Calculated properties

## orthorhombic MoN (molybdenum mononitride) (Pnma, #62), interstitial He (He_i) diffusion, at the highest-energy saddle point for 3D diffusion, He coordinated by 2 N and 2 Mo
DFT (r2SCAN) results
shortest He-N interatomic distance: 1.77 Å
shortest He-Mo interatomic distance: 1.77 Å
d(He–nearest ideal Mo site): 1.43 Å
He jump distance: 2.20 Å